Calculated properties

At the r2SCAN+D4 level, orthorhombic RbNa2H3 [No. 71] shows a mean electronic relative permittivity of 2.768 and a long-wavelength refractive index (mean over directions) of 1.664.
At the DFT-PBEsol level, orthorhombic Al6As5Sb [No. 21] (remark: doubtful) shows a mean electronic relative permittivity of 10.13, a mean lattice thermal conductivity at 300 K of 37.01 W/(m K), a mean lattice thermal conductivity at 300 K with a single isotope of each element of 37.30 W/(m K) and a long-wavelength refractive index (mean over directions) of 3.183.